Computed values

(001)-oriented ordered CdS0.5Se0.5 surface [Pmmn], 7.8 Å thick film; PBEsol; surface energy γ: 0.5 J/m2
Fe2Rh4Pt3 [C2/m]; PBEsol (remark: not the ground state); volumetric mass density: 14.97 g/cm³; average distance from each atom to its closest neighbor: 2.640 Å; lattice parameter a: 8.440 Å; b: 3.818 Å; length of lattice vector c: 8.034 Å; lattice parameter β (conventional cell): 108.2 deg
W4Mo [I4/m]; TM; near-Fermi-level density of states (DOS, window half-width ≈ 0.4 eV): 0.505 states/eV per atom
ZnB2C8N8, neutral C-on-N antisite (site 2 of 2) in a sheet, 19-atom cell; HSE06 (remark: doubtful); ionization potential: 10.8 eV
Sr2TeBr2 [R-3m]; SevenNet-l3i5+D3(BJ) (machine-learned potential); bulk modulus: 18 GPa
ZrCr6Ge6 [P6/mmm], neutral V(Ge) defect (site 1 of 3), 39 atoms/cell; r²SCAN+rVV10; near-Fermi-level density of states (DOS, window half-width ≈ 0.4 eV): 0.718 states/eV per atom
Ca4MgAg3 [P4/mmm], Li(Ag) defect (site 2 of 3), on 1 of 12 sublattice sites; vdW-DF2; near-Fermi-level density of states (DOS, window half-width ≈ 0.4 eV): 0.766 states/eV per atom
TaRu2 [I4_1/amd]; PBEsol; elastic tensor component C33: 402.4 GPa; elastic tensor component C44: 125.8 GPa; polycrystalline Poisson's ratio ν (Hill average): 0.326; v_L (polycrystal): 5.527 km/s; polycrystalline transverse sound velocity: 2.811 km/s; θ_D^el: 382.6 K